Simulation summary

| Crystal | Symmetry | Case | Method | Remark | Result | lab value |
|---|---|---|---|---|---|---|
| RbHSeO4 | P212121 | - | the Bethe-Salpeter equation for an X-ray absorption spectrum (on r2SCAN's bands) | at one of O's 4 sites | cross-section at the first peak of the O K edge by the Bethe-Salpeter equation 3.28 Mb | - |
| CuYBaSe3 | No. 63 | - | r2SCAN | - | net magnetic moment 0.00 μB per atom | - |
| GaZn2O2N | No. 36 | - | r2SCAN | - | bulk modulus 164 GPa | - |
| ZrCuKSe3 | No. 63 | - | r2SCAN | - | density 4.90 g/cm³; energy above competing phases -57 meV/atom; cohesive energy 4.33 eV/atom | - |
| MgCu2GeTe4 | No. 121 | temperature: 600, carriers: holes, doping: 19 | strained cells' stresses (r2SCAN+rVV10) | - | longitudinal modulus, as AMSET was given it 81 GPa | - |
| SnO5S | No. 62 | - | HSE06 | - | calculated least direct gap 4.44 eV; density 4.16 g/cm³; energy above competing phases 25 meV/atom | - |
| SrPd4Si2 | Cmmm | spin-orbit: if heavy | phonons alone in r2SCAN, at 300 K | - | phonon-limited resistivity at 300 K in r2SCAN, with any correction for spin-orbit coupling 27.52 μΩ cm; mean free path of electrons at 300 K in r2SCAN, with any correction for spin-orbit coupling 6.2 nm | - |
| V2MnAg2BaO8 | No. 147 | - | r2SCAN+U | - | bulk modulus 88 GPa | - |
| GaAsSe | No. 62 | - | HSE06+D3 | relaxed again to a volume 8% smaller than its try's | highest vibration at Γ, without the longitudinal shift, in HSE06 321 cm⁻¹; scattering efficiency of the strongest Raman line above 50 cm⁻¹ in HSE06 7145.9 10⁻⁹ per cm and steradian; share of the strongest Raman line in the spectrum's area, in HSE06 32 %; scattering efficiency of all the Raman lines above 50 cm⁻¹, longitudinal ones aside, in HSE06 22324.2 10⁻⁹ per cm and steradian; frequency of the strongest Raman line in HSE06 205 cm⁻¹ | - |
| GaZn3Cu4 | No. 123 | - | r2SCAN | - | net magnetic moment 0.00 μB per atom | - |
| ScGe3Te6 | No. 11 | - | r2SCAN+rVV10 | - | bulk modulus 25 GPa | - |
| Zn2GeSiAs4 | No. 82 | - | HSE06 | - | static dielectric constant 12.7 | - |
| CsTeSe3 | No. 14 | - | r2SCAN+rVV10 | - | shear modulus 9 GPa; Young's modulus 23 GPa | - |
| LuAsO4 | No. 88 | - | r2SCAN | - | net magnetic moment 0.00 μB per atom | - |
| orthorhombic antiperovskite Ba3GeO | - | - | r2SCAN+rVV10 | - | bulk modulus 42 GPa | - |
| perovskite MnRbF3 | - | - | r2SCAN+rVV10 | - | shear modulus 35 GPa; Young's modulus 90 GPa | shear modulus = 34.1 GPa (cubic perovskite, 295 K, Hill average of single-crystal elastic constants, ultrasonic pulse) |
| GaInCu2Te4 | No. 82 | - | Boltzmann equation in r2SCAN+rVV10 | - | share of the lattice thermal conductivity that is tunnelling between modes at 300 K by the Boltzmann equation in r2SCAN 1.06 %; ratio of the best direction's lattice thermal conductivity to the worst's at 300 K by the Boltzmann equation in r2SCAN 1.07; lattice thermal conductivity in its worst direction at 300 K by the Boltzmann equation in r2SCAN 8.10 W/(m K); mean width of the phonons, as a share of their frequency, at 300 K by the Boltzmann equation in r2SCAN 1.21 %; mean lattice thermal conductivity at 300 K by the Boltzmann equation in r2SCAN 8.50 W/(m K) | - |
| Sn4In2NiEr2(150) surface | No. 65 | spin-unpolarized | r2SCAN+rVV10 | - | surface energy 1.12 J/m² | - |
| Al4SiO8 | No. 12 | - | HSE06 | - | lattice thermal conductivity in its best direction at 300 K by the Boltzmann equation in HSE06 42.74 W/(m K); rise in the lattice thermal conductivity in HSE06 at 300 K with one isotope of each element 0.23 % | - |
| LuAM (Al2Lu4O9) | - | - | HSE06 | - | calculated least direct gap 5.76 eV; calculated band gap with spin-orbit coupling 5.73 eV; density 7.64 g/cm³; energy above competing phases 30 meV/atom | - |
| SrSm2O4 | Fd-3m | - | r2SCAN | - | lattice thermal conductivity along a at 300 K by the Boltzmann equation in r2SCAN 11.67 W/(m K); lattice thermal conductivity along b at 300 K by the Boltzmann equation in r2SCAN 11.67 W/(m K); lattice thermal conductivity along c at 300 K by the Boltzmann equation in r2SCAN 11.67 W/(m K); free path beyond which half of the heat is carried at 300 K by the Boltzmann equation in r2SCAN 134.7 nm; mean lattice thermal conductivity with one isotope of each element at 300 K by the Boltzmann equation in r2SCAN 11.88 W/(m K); share of the heat-carrying phonons' scattering that is by four-phonon collisions at 300 K by the Boltzmann equation in r2SCAN 3.8 % | - |
| WZnSrBaO6 | No. 216 | - | HSE06 | - | electronic permittivity 4.21; lowest optical vibration at Γ -74 cm⁻¹; highest vibration at Γ, with the longitudinal shift 862 cm⁻¹ | - |
| Ba3CO3Cl4 | No. 62 | - | r2SCAN | - | volume 22.8 Å³ per atom | - |
| Mn7Ni9 | I4/mmm | (100) surface | r2SCAN | - | surface energy 2.28 J/m² | - |
| NiAs-type BiNi | No. 194 | - | PBEsol | - | density 11.79 g/cm³; energy above competing phases 4 meV/atom; states at Fermi level 0.65 per eV per atom | - |
| PbSi3O8 | P3221 | - | MPB, on r2SCAN with the gap of HSE06 | - | shortest wavelength at which a waveguide's dispersion is anomalous 902 nm | - |
| Ti3MnSe6 | No. 148 | - | Boltzmann equation in r2SCAN | without scattering by electrons or spins | ratio of the best direction's lattice thermal conductivity to the worst's at 300 K by the Boltzmann equation in r2SCAN 2.04; lattice thermal conductivity in its worst direction at 300 K by the Boltzmann equation in r2SCAN 1.54 W/(m K); mean lattice thermal conductivity at 300 K by the Boltzmann equation in r2SCAN 2.60 W/(m K); mean lattice thermal conductivity in r2SCAN at 300 K in grains of 20 nm 1.36 W/(m K) | - |
| Bi2Sb2S3 | R-3m | - | Boltzmann equation in r2SCAN+rVV10 | - | share of the lattice thermal conductivity that is tunnelling between modes at 300 K by the Boltzmann equation in r2SCAN 8.00 %; mean width of the phonons, as a share of their frequency, in r2SCAN with dispersion forces at 300 K 3.5 % | - |
| Mg2GeSiN4 | Pc | (010) surface | r2SCAN | - | surface energy 1.92 J/m² | - |
| Sc2N | R-3m | - | r2SCAN+rVV10, for the best-conducting or the mean polarisation | above a zero of ε1 at 2.47 eV that is too damped to count | energy of the lowest plasmon for the best-conducting or the mean polarisation 12.66 eV | - |
| NdBO3 | P-1 | - | Boltzmann equation in the hybrid HSE06 | - | share of the lattice thermal conductivity that is tunnelling between modes at 300 K by the Boltzmann equation in HSE06 9.99 %; ratio of the best direction's lattice thermal conductivity to the worst's at 300 K by the Boltzmann equation in HSE06 1.47; lattice thermal conductivity in its worst direction at 300 K by the Boltzmann equation in HSE06 2.85 W/(m K); mean width of the phonons, as a share of their frequency, at 300 K by the Boltzmann equation in HSE06 2.36 %; mean lattice thermal conductivity in HSE06 at 300 K 3.54 W/(m K) | - |
| AlTa(111) surface | No. 65 | - | r2SCAN | - | work function 4.65 eV | - |